First-principles data

At the DFT (r2SCAN) level, As1 Ge1 W1 (C2/m, No. 12) shows a theoretical density of 10.85 g/cc, an energy relative to competing phases of 37 meV/atom, a cohesion energy of 4.92 eV per atom and a D(EF) of 0.18 per eV per atom. At the DFT (r2SCAN) level, Bi3 S6 Sb1 (P2₁/m, No. 11) shows a theoretical density of 5.80 g/cc, an energy relative to competing phases of 25 meV/atom and a cohesion energy of 3.06 eV per atom. According to r²SCAN+rVV10, Ge1 Na1 O5 Sb1 (C2/c, No. 15) has a theoretical density of 5.05 g/cc, an energy relative to competing phases of -1 meV/atom and a cohesion energy of 4.62 eV per atom. According to DFT (r2SCAN), VNi15Ge4 (P4/mmm) has a theoretical density of 9.23 g/cc, an energy relative to competing phases of 0 meV/atom, a cohesion energy of 4.74 eV per atom and a D(EF) of 0.26 per eV per atom. At the DFT (r2SCAN) level, Mg2 Na3 S6 Sb1 (C2/m, No. 12) shows a theoretical density of 2.97 g/cc, an energy relative to competing phases of -12 meV/atom and a cohesion energy of 3.44 eV per atom. At the r²SCAN+rVV10 level, Br6 Ca1 Th1 (Pmma, No. 51) shows a theoretical density of 5.36 g/cc, an energy relative to competing phases of 44 meV/atom and a cohesion energy of 4.21 eV per atom. According to r²SCAN+rVV10, Cd2 N1 Zr4 (Fd3̄m, No. 227) has a theoretical density of 7.67 g/cc, an energy relative to competing phases of 100 meV/atom, a cohesion energy of 5.11 eV per atom and a D(EF) of 0.67 per eV per atom. At the DFT (r2SCAN) level, Cd1 Mg1 S2 (P4̄m2, No. 115) shows a theoretical density of 3.48 g/cc, an energy relative to competing phases of 17 meV/atom and a cohesion energy of 3.40 eV per atom. At the r²SCAN+rVV10 level, LaGaBi2 (P6/mmm) shows a theoretical density of 8.90 g/cc, an energy relative to competing phases of -16 meV/atom, a cohesion energy of 3.78 eV per atom and a D(EF) of 0.26 per eV per atom. At the r²SCAN+U level, BaSr4O5 (C2/m) shows a theoretical density of 5.24 g/cc and an energy relative to competing phases of 17 meV/atom. According to DFT (r2SCAN), La2 O9 Si1 Sn2 (C2/m, No. 12) has a theoretical density of 6.08 g/cc, an energy relative to competing phases of 40 meV/atom and a cohesion energy of 6.02 eV per atom. According to DFT (r2SCAN), Au2 Ca3 Pb3 (P6̄2m, No. 189) has a theoretical density of 8.88 g/cc, an energy relative to competing phases of 3 meV/atom, a cohesion energy of 3.36 eV per atom and a D(EF) of 0.46 per eV per atom. According to r²SCAN+rVV10, cadmium diarsenide (I4₁22, No. 98) has a theoretical density of 5.83 g/cc, an energy relative to competing phases of -25 meV/atom and a cohesion energy of 2.62 eV per atom. In experiments on it, the density is 5.88 g/cm³ (tetragonal). According to DFT (r2SCAN), Si4 Sm2 W3 (P2₁/c, No. 14) has a theoretical density of 10.38 g/cc, an energy relative to competing phases of 11 meV/atom and a D(EF) of 0.31 per eV per atom. At the DFT (r2SCAN) level, Ba2 O9 Zr5 (P4/mmm, No. 123) shows a theoretical density of 6.14 g/cc, an energy relative to competing phases of 114 meV/atom, a cohesion energy of 6.85 eV per atom and a D(EF) of 0.22 per eV per atom. According to DFT (r2SCAN), In4 O9 Sr3 (R32, No. 155) has a theoretical density of 6.13 g/cc, an energy relative to competing phases of 90 meV/atom and a cohesion energy of 4.78 eV per atom. According to DFT (r2SCAN), H-phase Ti₂AlC has a theoretical density of 4.04 g/cc, a cohesion energy of 5.94 eV per atom and a D(EF) of 0.312 per eV per atom. In the lab, it shows a density of 4 g/cm³ (polycrystal, 298 K). At the r²SCAN+rVV10 level, Bi3 Ca6 O2 (I4/mmm, No. 139) shows a theoretical density of 5.27 g/cc, an energy relative to competing phases of 84 meV/atom, a cohesion energy of 4.22 eV per atom and a D(EF) of 0.39 per eV per atom. According to r²SCAN+rVV10, K₃Ge(OH)S₃·H₂O (P1̄, No. 2) has a theoretical density of 2.38 g/cc, an energy relative to competing phases of -23 meV/atom and a cohesion energy of 3.66 eV per atom. When K3GeS3(OH)(H2O) (triclinic) is measured, the density is 2.306 g/cm³ (203 K, calculated from X-ray cell). According to DFT (r2SCAN), Ag2 Ge1 Se4 Sr1 (I4̄, No. 82) has a theoretical density of 4.93 g/cc, an energy relative to competing phases of 113 meV/atom and a cohesion energy of 3.37 eV per atom. According to DFT (r2SCAN), In1 Ni1 Pr1 (P6̄2m, No. 189) has a theoretical density of 8.01 g/cc, an energy relative to competing phases of 7 meV/atom and a D(EF) of 0.96 per eV per atom. At the HSEsol level, Cd4 Mg11 Pb1 Te16 (I4̄2m, No. 121) (spin polarization neglected) shows a theoretical density of 4.51 g/cc. At the r²SCAN+rVV10 level, Ag24 P7 Tc1 Te32 (P1, No. 1) shows a theoretical density of 6.27 g/cc, an energy relative to competing phases of 119 meV/atom and a cohesion energy of 2.90 eV per atom. According to DFT (r2SCAN), Bi1 Ni15 Si24 (P3m1, No. 156) has a theoretical density of 5.45 g/cc, an energy relative to competing phases of 114 meV/atom, a cohesion energy of 4.87 eV per atom and a D(EF) of 0.22 per eV per atom. According to DFT (r2SCAN), Ge1 Pd3 (I4/mcm, No. 140) has a theoretical density of 10.91 g/cc, an energy relative to competing phases of 21 meV/atom, a cohesion energy of 4.46 eV per atom and a D(EF) of 0.15 per eV per atom. According to DFT (r2SCAN), As3 Hf2 Si1 (P4̄m2, No. 115) has a theoretical density of 9.33 g/cc, an energy relative to competing phases of 11 meV/atom and a D(EF) of 0.27 per eV per atom. At the DFT (r2SCAN) level, Rh2Al (Pnma) shows a theoretical density of 9.51 g/cc, an energy relative to competing phases of 62 meV/atom, a cohesion energy of 5.54 eV per atom and a D(EF) of 0.57 per eV per atom. At the DFT (r2SCAN) level, Ti3PtN (R-3c) shows a theoretical density of 8.60 g/cc, an energy relative to competing phases of -46 meV/atom, a cohesion energy of 6.26 eV per atom and a D(EF) of 0.54 per eV per atom. At the DFT (r2SCAN) level, Co1 Ta5 (Cmmm, No. 65) shows a theoretical density of 15.73 g/cc, an energy relative to competing phases of 68 meV/atom, a cohesion energy of 7.45 eV per atom and a D(EF) of 0.81 per eV per atom. At the DFT (r2SCAN) level, Cl1 La15 Ni20 O10 P20 (I4, No. 79) (spin polarization neglected) shows a theoretical density of 6.22 g/cc, a cohesion energy of 5.45 eV per atom and a D(EF) of 0.397 per eV per atom. At the DFT (r2SCAN) level, Ta4NbRh (Cmmm) shows a theoretical density of 14.86 g/cc, an energy relative to competing phases of 9 meV/atom, a cohesion energy of 7.53 eV per atom and a D(EF) of 0.53 per eV per atom. According to DFT (r2SCAN), Gd7 O16 Os1 Sc8 (R3m, No. 160) has a theoretical density of 5.88 g/cc, an energy relative to competing phases of 408 meV/atom and a cohesion energy of 6.37 eV per atom.